According to r2SCAN+rVV10, the ligand transfer F* + GeCl4 → Cl* + GeFCl3, which hands Cl to a top Al atom (originally bonded to 2 O and 2 F) on a-Al2O3 with 7.2 F/nm² (1.11 nm² slab cell) (remark: one patch of a glass that a learned potential made; the surface is metastable, as it has a lower form) has a difference in zero-point energy between the transition state and the adsorbed state (TS minus adsorbed) of 0.00 eV, a ZPE correction to the transition-state energy (vs. separated reactants) of 0.01 eV, a zero-point vibrational energy correction to the adsorption energy before reaction of 0.02 eV and a zero-point vibrational energy correction to the overall reaction energy, separated reactants to separated products of 0.00 eV.
At the r2SCAN+rVV10 level, the reaction N-SiH(NMe2)2* + NH2 → N-SiH(NH2)(NMe2)* + NMe2 (ligand's substitution by a radical; following N-H* + SiH(NMe2)3 → N-SiH(NMe2)2* + HNMe2; the grafted Si is bonded to one NH of the surface) on β-Si3N4 (0001) surface with NH2 and NH densities of 6.0 and 6.0 nm⁻², respectively (in-plane supercell area 1.50 nm²) (remark: an electron probably moves on adsorption; the surface has already gained unpaired spins) shows a ZPE shift of the forward reaction barrier, from the adsorbed state of -0.04 eV and a ΔE_ZPE of adsorption, prior to reaction of 0.18 eV.
At the r2SCAN+rVV10 level, the reaction AsH3(g) → AsH2* + H* (dissociative adsorption; AsH2 goes to the Ge atom and H to the P atom) at the two atoms of one dimer (bare Ge and bare P) on adsorbate-free Ge(001)-(2×1) (in-plane supercell area 2.56 nm²) (remark: the adsorbed state is at another site) shows a ZPE shift of the forward reaction barrier, from the adsorbed state of -0.09 eV and a ΔE_ZPE of adsorption, prior to reaction of 0.06 eV.
According to r2SCAN+rVV10, the etch step (*Ge)(*Si)(*SiH)Ge(OH) + H2O(g) → (*Ge)(*Si)Ge(OH)2 + *SiH2 (H2O breaking the Ge-Si dimer bond) on (100) surface of Si0.5Ge0.5 in the 2×1 reconstruction with one H at each end of every dimer (initial Ge coordination: O 1.81, Si 2.40, Si 2.48, Ge 2.45 Å, 2.48 Å bond broken, cell area 1.22 nm²) (remark: one random arrangement of the alloy) has a zero-point energy term ΔZPE in the reaction barrier from the adsorbed state of -0.03 eV, a zero-point energy correction to the TS energy with respect to the isolated reactants of 0.05 eV, a ΔZPE_ads (before reaction) of 0.08 eV and a ZPE(product) − ZPE(separated reactants) of 0.00 eV.
According to r2SCAN+rVV10, the reaction SiCl2(g) + H* → SiHCl2* (insertion in a surface bond) at a surface Ge atom on H-terminated Ge(111) (in-plane supercell area 1.25 nm²) has a ZPE shift of the forward reaction barrier, from the adsorbed state of 0.00 eV, a ZPE correction to the transition state energy, referenced to the separated reactants of 0.00 eV, a ΔE_ZPE of adsorption, prior to reaction of 0.00 eV and a ZPE contribution to the overall reaction energy, from the separated reactants to the product of 0.08 eV.
According to r2SCAN+rVV10, the reaction O-CrO2Cl* + H2O → O-CrO2(OH)* + HCl (co-reactant's ligand exchange; following O-H* + CrO2Cl2 → O-CrO2Cl* + HCl; the grafted Cr is bonded to one O of the surface) on α-cristobalite SiO2(101) with 4.9 single Si-OH groups per nm² (in-plane supercell area 1.63 nm²) has a ZPE shift of the forward reaction barrier, from the adsorbed state of -0.03 eV, a ZPE correction to the transition state energy, referenced to the separated reactants of 0.08 eV, a ΔE_ZPE of adsorption, prior to reaction of 0.11 eV and a zero-point vibrational energy (ZPVE) correction to the reaction energy between separated reactants and separated products of -0.05 eV.
According to r2SCAN+rVV10, the reaction O-H* + Sb(OEt)3 → O-Sb(OEt)2* + EtOH (first ligand exchange) on monoclinic HfO2(-111) ALD starting surface with 2.3 terminal hydroxyls and 2.3 bridging hydroxyls (OH) per nm² (in-plane supercell area 1.31 nm²) (remark: crowded by its periodic images; other bonds change too; the saddle may be that of another motion) has a ZPE shift of the forward reaction barrier, from the adsorbed state of -0.02 eV and a ZPE correction to the transition state energy, referenced to the separated reactants of 0.01 eV.
At the r2SCAN+rVV10 level, the reaction H(g) + CH3* → CH4(g) (abstraction by a radical) at a surface C atom on otherwise H-terminated diamond (110) surface (neighbouring C site occupied by H, cell area 1.07 nm²) shows a ZPE shift of the forward reaction barrier, from the adsorbed state of 0.02 eV, a ZPE correction to the transition state energy, referenced to the separated reactants of 0.03 eV, a ΔE_ZPE of adsorption, prior to reaction of 0.01 eV and a zero-point vibrational energy (ZPVE) correction to the reaction energy between separated reactants and separated products of 0.12 eV.
According to r2SCAN+rVV10, the reaction OH* + H2O2 → OOH* + H2O (surface group's replacement) on non-crystalline InGaZnO4 bearing 6.9 surface OH groups per nm² (A_cell = 1.16 nm²) (remark: one patch of a glass that a learned potential made) has a vibrational zero-point contribution to the energy barrier from the adsorbed state of -0.04 eV, a ZPE correction to the TS energy (relative to separated reactants) of 0.05 eV, a ΔE_ZPE for reactant adsorption before reaction of 0.08 eV and a change in zero-point energy from isolated reactants to isolated products of -0.05 eV.
At the r2SCAN+rVV10 level, the reaction Si2H6(g) → SiH3* + SiH3* (dissociative adsorption; SiH3 goes to the Al adatom and SiH3 to the Al rest atom) at an adatom and the nearest rest atom (bare Al and bare Al) on clean AlN(0001) (2×2) Al-adatom surface (A_cell = 1.00 nm²) (remark: the saddle may be that of another motion) shows a vibrational zero-point contribution to the energy barrier from the adsorbed state of -0.01 eV and a ZPE correction to the TS energy (relative to separated reactants) of 0.01 eV.
According to r2SCAN+rVV10, the etch step (*NH)(*O)SiF2 + HF(g) → (*NH)SiF3 + *OH (HF breaking the Si-O back bond; once the site has reacted with 1 HF) on NH2/OH/NH-terminated a-Si2N2O (1.7, 3.4 and 3.4 groups/nm², respectively) (at the Si coordinated before reaction to two F (1.58, 1.60 Å), one O (1.62 Å) and one N (1.68 Å), the 1.62 Å bond breaking, 1.18 nm² cell) (remark: one patch of a glass that a learned potential made; one site of one small amorphous model; the surface is metastable, as it has a lower form) has a zero-point energy term ΔZPE in the reaction barrier from the adsorbed state of -0.05 eV, a zero-point energy correction to the TS energy with respect to the isolated reactants of 0.01 eV and a ΔZPE_ads (before reaction) of 0.06 eV.
According to r2SCAN+rVV10, the ligand transfer O* + CH3COCl → O-CO(CH3)* + Cl*, which hands Cl to a top Mo atom (originally bonded to 6 O) on bare (010) surface of α-MoO3 (1.29 nm² slab cell) (remark: the slab may be too thin) has a difference in zero-point energy between the transition state and the adsorbed state (TS minus adsorbed) of -0.02 eV, a ZPE correction to the transition-state energy (vs. separated reactants) of 0.01 eV, a zero-point vibrational energy correction to the adsorption energy before reaction of 0.03 eV and a ZPE(product) − ZPE(separated reactants) of 0.06 eV.
According to r2SCAN+rVV10, the reaction CoCp(CO)2 → Co(C5H5)(CO)* + CO* (dissociative adsorption) on Pd(111) surface, no adsorbates or surface termination groups (in-plane supercell area 1.05 nm²) (remark: r2SCAN+rVV10's magnetism here may be an artefact) has a ZPE shift of the forward reaction barrier, from the adsorbed state of -0.05 eV, a ZPE correction to the transition state energy, referenced to the separated reactants of -0.07 eV, a ΔE_ZPE of adsorption, prior to reaction of -0.03 eV and a ZPE contribution to the overall reaction energy, from the separated reactants to the product of -0.06 eV.
According to r2SCAN+rVV10, the reaction SbH3(g) → SbH2* + H* (dissociative adsorption; SbH2 goes to the Ga atom and H to the Sb atom) at two bonded surface atoms (bare Ga and bare Sb) on GaSb(110) surface without adsorbates (in-plane supercell area 1.58 nm²) has a ZPE shift of the forward reaction barrier, from the adsorbed state of -0.07 eV, a ZPE correction to the transition state energy, referenced to the separated reactants of -0.02 eV, a ΔE_ZPE of adsorption, prior to reaction of 0.05 eV and a ZPE contribution to the overall reaction energy, from the separated reactants to the product of 0.02 eV.
According to r2SCAN+rVV10, the reaction H2O(g) → OH* + H* (dissociative adsorption; OH goes to the Ga atom and H to the As atom) at two bonded surface atoms (bare Ga and bare As) on GaAs(110) surface without adsorbates (in-plane supercell area 1.35 nm²) has a ZPE shift of the forward reaction barrier, from the adsorbed state of -0.19 eV, a ZPE correction to the transition state energy, referenced to the separated reactants of -0.09 eV, a ΔE_ZPE of adsorption, prior to reaction of 0.10 eV and a ZPE contribution to the overall reaction energy, from the separated reactants to the product of -0.03 eV.
According to r2SCAN+rVV10, the etch step (*Si)2(*SiH)Si• + SF6(g) → (*Si)2(*SiH)SiF + SF5(g) (the dangling bond taking F from SF6) on Si(100)-(2×1), with one H on each dimer atom (1.18 nm² cell) has a zero-point energy term ΔZPE in the reaction barrier from the adsorbed state of -0.09 eV, a zero-point energy correction to the TS energy with respect to the isolated reactants of -0.09 eV, a ΔZPE_ads (before reaction) of 0.01 eV and a zero-point contribution to ΔE_rxn from separated reactants to separated products of -0.08 eV.
According to r2SCAN+rVV10, the reaction O-H* + Zn(acac)2 → O-Zn(acac)* + Hacac (first ligand exchange) on OH-covered wurtzite ZnO(0001) with 5.6 bridging OH groups per nm² (in-plane supercell area 1.08 nm²) (remark: crowded by its periodic images; the polar slab has an unscreened field) has a ZPE shift of the forward reaction barrier, from the adsorbed state of -0.01 eV and a ZPE correction to the transition state energy, referenced to the separated reactants of 0.03 eV.
According to r2SCAN+rVV10, the ligand transfer F* + Al(CH3)3 → CH3* + AlF(CH3)2, which hands CH3 to a top In atom (originally bonded to 3 O and 3 F) on In2O3(111) (bixbyite, Ia-3, fluorinated surface, 3.4 F/nm²) (1.78 nm² slab cell) (remark: the reagent may bind far more strongly at the surface's O) has a difference in zero-point energy between the transition state and the adsorbed state (TS minus adsorbed) of 0.03 eV and a zero-point vibrational energy correction to the adsorption energy before reaction of 0.03 eV.
According to r2SCAN+rVV10, the etch step *RuCl + *Cl → RuCl2(g) (the Ru is an adatom, and takes Cl from the terrace) on RuAl(110) with 6.0 Cl per nm² on its terrace (1.00 nm² cell) (remark: r2SCAN+rVV10's magnetism here may be an artefact) has a zero-point energy correction to the barrier height of -0.01 eV.
According to r2SCAN+rVV10, the reaction SiH2Cl2(g) → SiH2Cl* + Cl* (dissociative adsorption; SiH2Cl goes to the Ga adatom and Cl to the Ga rest atom) at an adatom and the nearest rest atom (bare Ga and bare Ga) on clean Ga-adatom GaN(0001)-(2×2) surface (in-plane supercell area 1.05 nm²) has a ZPE shift of the forward reaction barrier, from the adsorbed state of -0.03 eV, a ZPE correction to the transition state energy, referenced to the separated reactants of -0.02 eV and a ΔE_ZPE of adsorption, prior to reaction of 0.01 eV.
At the r2SCAN+rVV10 level, the ligand transfer F* + SOCl2 → Cl* + SOFCl, which hands Cl to a top La atom (originally bonded to 9 F) on LaF3(0001) (1.33 nm² cell) shows a difference in zero-point energy between the transition state and the adsorbed state (TS minus adsorbed) of -0.02 eV, a ZPE correction to the transition-state energy (vs. separated reactants) of 0.01 eV, a zero-point vibrational energy correction to the adsorption energy before reaction of 0.03 eV and a zero-point vibrational energy correction to the overall reaction energy, separated reactants to separated products of 0.02 eV.
According to r2SCAN+rVV10, the reaction Ti(NMe2)4 → Ti(NMe2)3* + NMe2* (dissociative adsorption) on Co(0001) surface, no adsorbates or surface termination groups (in-plane supercell area 0.84 nm²) (remark: crowded by its periodic images) has a ZPE shift of the forward reaction barrier, from the adsorbed state of -0.02 eV and a ZPE correction to the transition state energy, referenced to the separated reactants of -0.02 eV.
At the r2SCAN+rVV10 level, the etch step *RuO3 + *Cl → RuO3Cl(g) (the Ru is an adatom, and takes Cl from the terrace) on Ru(10-10) with a terrace Cl coverage of 1.1 nm⁻² (0.92 nm² slab cell) (remark: r2SCAN+rVV10's magnetism here may be an artefact; the saddle may be that of another motion) shows a zero-point energy correction to the barrier height of -0.01 eV.
At the r2SCAN+rVV10 level, the reaction Ga(C2H5)3(g) → Ga(C2H5)2* + C2H5* (dissociative adsorption; Ga(C2H5)2 goes to the As atom and C2H5 to the Al atom) at two bonded surface atoms (bare Al and bare As) on AlAs(110) surface without adsorbates (in-plane supercell area 1.36 nm²) shows a ZPE shift of the forward reaction barrier, from the adsorbed state of 0.02 eV, a ZPE correction to the transition state energy, referenced to the separated reactants of 0.02 eV, a ΔE_ZPE of adsorption, prior to reaction of 0.00 eV and a ZPE contribution to the overall reaction energy, from the separated reactants to the product of 0.01 eV.